We ran HLE16 on Cu<sub>2</sub>ZnSiS<sub>2</sub>Se<sub>2</sub> (Fmm2) (remark: doubtful) and found that its direction-averaged hole mass m<sub>h</sub> (harmonic mean) is 0.942 m0.
We ran r²SCAN+D3(BJ)-ATM on C4H11NO2S (Pmn21) (+3.38% shear strain between [100] and [001]) and found that its conduction-band effective mass is 0.99 m0.